- AsGa2Al2N5 in R3m, at the lattice parameters of InGa2Al2N5: AM05 calculated bandgap energy 0.00 eV
- Cr6O in P-31m: HSE06 hybrid DFT calculated bandgap energy 0.00 eV
- YAgSe2 in C2/m, -1% biaxial strain parallel to (010): HSE06 hybrid DFT calculated bandgap energy 2.57 eV
- Ca2OPo in P4/nmm: DFT-LDA calculated bandgap energy 1.59 eV